HSE06-D3(BJ)//r2SCAN+rVV10 run on gaseous InF2(CH3) (remark: only r2SCAN+rVV10 has a lab check's verdict) finished: dimer formation energy from two monomers per dimer, negative if bound = -2.00 eV